Calculated properties

Compound & Symmetry & System & Functional & Result \\
\hline
ordered Al0.75In0.25As0.25Sb0.75(11-20) & R3m, No. 160 & thickness t = 4.3 Å & HSEsol & electron affinity 3.26 eV \\
VSSe & P6_3mc, No. 186 & P_S, substituted fraction x = 1/8 & PBE+D3(BJ) & density of states within about 0.4 eV of the Fermi level 0.645 states/eV per atom \\